Simulation summary

## InGaZnO4 in the amorphous phase, O atom (bonded to 3 Ga; 3.84 Å from the defect) at an O vacancy holding one H (charge +1; as H on metal; the missing O was bonded to 2 Ga and 1 Zn; nearest metals Ga at 1.8 Å, Zn at 2.0 Å, Ga at 2.8 Å, Zn at 3.2 Å and In at 3.3 Å)
r2SCAN results
remark: not checked against measurements; a learned potential made the glass; without the cell's charged background, about 0.2 eV higher per unit of positive charge; with the core hole its sign may differ
initial-state oxygen 1s core-electron binding energy minus its mean value in the film without defects: 0.60 eV
defect-induced initial-state shift in the O 1s binding energy of the same atom: 0.14 eV